Calculated properties

Compound, Symmetry, System, Functional, Remark, Surface energy γ [J m-2]
rock-salt AgCl, Fm-3m, "(001) surface, 14.0 Å film", GGA-PBEsol, -, 0.3
HfZrO4, Pmmn, "(010) surface, 5.4 Å film", MACE-MPA-0+D3(BJ) (machine-learned potential), -, 1.9
Mo3CrN4, P-3m1, "(10-10) surface, 4.9 Å film", GGA-PBE, doubtful, 1.5
ordered Mg0.5Cd0.5S(11-20) slab, "R3m, rhombohedral", slab thickness = 4.1 Å, vdW-DF, doubtful: it includes the strain energy of another functional's geometry, 0.5